crystal	space group	method	mean atomic volume [Å^3/atom]
Rh6SnPb	Cm	r²SCAN	15.4